First-principles data

1. 4H-silicon carbide (P6$_{3}$mc), silicon-site magnesium paired with a hydrogen interstitial defect, on the quasi-cubic site of Si, net spin 2 μB at charge +1 and 1 μB at charge 0, in a metastable form at charge +1: r2SCAN + one-dimensional multiphonon theory with HSE06 coupling (remark: one charge would lose its carrier to a band; such values missed their lab check badly, and real capture can be far faster) σ$_{p}$(T = 300 K) for direct multiphonon capture of a hole at a defect of charge 0 3.4e-15 cm²